First-principles data

| Compound | Space group | System | Functional | Remark | Result |
|---|---|---|---|---|---|
| the reaction CH3C(O)2CHC(CH3)O* → acac* + O* on Pt(111) | - | acac: acetylacetonate | optB88-vdW//rev-vdW-DF2 | the same calculation in rev-vdW-DF2 missed its lab check | forward barrier Ea,fwd, referenced to the adsorbed reactant 0.67 eV |
| rhombohedral lanthanum aluminum oxide | R-3c, #167 | F_O-V_Al, charge -2, atom: O with 1 Al at 1.81 Å and 4 La at 2.39 to 2.75 Å, 2.1 Å from the defect | r²SCAN ΔSCF | such values missed their lab check | O 1s BE shift vs. pristine crystal -1.10 eV; initial-state contribution to the O 1s core-level shift relative to the perfect crystal -0.92 eV; final-state term of the O 1s CLS (referenced to the defect-free bulk) -0.18 eV |
| ordered Hf0.5Zr0.5O2 | Pc, #7 | Sr_Hf-Y_Hf, polar orthorhombic phase, Hf and Zr in alternate (001) planes, charge 0, spin 1/2, about C1 symmetry, nucleus: Zr with 7 O at 2.06 to 2.23 Å, 2.13 Å from the atom with the most spin | DFT-HSE06 | a lower, rearranged state exists | e²qQ/h (⁹¹Zr) 29.6 MHz; EFG asymmetry parameter η 0.36; spin density integrated over the atom's Voronoi cell -0.022 electrons; l = 0 projected spin population in the atom's PAW sphere -0.002 electrons; atomic p spin population ρp (PAW sphere) -0.001 electrons; d-orbital spin population in the atom's PAW sphere -0.017 electrons |
| amorphous In-Zn oxide (In:Zn = 1:2) | - | In atom (neighbours O at 2.08, 2.10, 2.12, 2.14 and 2.35 Å; nearest metal Zn at 3.00 Å; 2.36 Å from the defect) at an O vacancy (charge +2; the missing O was bonded to 2 In and 2 Zn; nearest metals In at 2.4 Å, Zn at 2.5 Å, Zn at 2.7 Å, In at 2.8 Å and Zn at 2.9 Å) | DFT-r2SCAN | not checked against measurements; a learned potential made the glass; includes a lasting rearrangement of the glass; without the cell's charged background, about 0.2 eV higher per unit of positive charge; with the core hole its sign may differ | initial-state chemical shift of the In 1s binding energy from its mean in the defect-free film 0.40 eV; defect-induced initial-state shift in the In 1s binding energy of the same atom 0.66 eV |
| diffusive transport of fluorine along the Cu(111)/TiN(111) coincidence interface (TiN terminated by N) | - | 4:3 supercell match, relative rotation 30°, with the strain (-2.4% and -2.4%) applied to TiN | DFT-r2SCAN | this method missed its lab check; an idealized interface; some host atoms leave their sites in the lowest form | relative energy of interstitial F, referenced to the most stable F state there 1.31 eV |
| Sb at the Mo(110)/bcc Ta(110) coincidence interface | - | 0.63 nm² of interface per solute atom, supercell with 9:8 surface cells, rotation angle 19.5°, in-plane strains in Ta of 1.1% and 1.1% | RPBE | not checked against measurements; an idealized interface, with no sites tried inside the Ta; an atom of the conductor has entered the other material | min E_seg vs. substitutional solute in bulk Mo (E_seg < 0: segregation favored) -0.28 eV |
| reaction TiCl4* → TiCl3* + Cl* on Al-terminated γ-TiAl(110) precovered with 3.7 CH3CH(CH2)CH3 per nm² | - | periodic surface cell of 1.37 square nanometres | harmonic transition-state theory on optB88-vdW//rev-vdW-DF2 | the same calculation in rev-vdW-DF2 missed its lab check on clean surfaces' barriers; the layer rearranges into a higher form than its reference, and a lower one may exist; the barrier may be too high, as the path starts above the reactants' lowest state; the surface itself rearranges; may include a further rebuilding of the surface; may be too fast, as any rise to the separated fragments isn't counted | log10 of the forward rate coefficient in s⁻¹ at 200 °C 10.3; log10 of the forward rate coefficient in s⁻¹ at 300 °C 10.9; log10 of the forward rate coefficient in s⁻¹ at 400 °C 11.3 |
| α-cristobalite SiO2(101) surface with 4.9 single silanol groups per nm² | - | band of the rock of CH3 bonded to Si (the highest in wavenumber of 3 such; 3 modes per cell) at the reacting site before the step O-SiMe3* + SiH2Cl2 → O-SiH2Cl* + SiMe3Cl (earlier: SiMe3(NMe2) binds at O-H and loses NMe2 as HNMe2), slab model with a cell area of 1.6 nm² | DFT-PBEsol | such values missed their lab check in r2SCAN+rVV10 | intensity-weighted band center in the harmonic approximation 831 1/cm |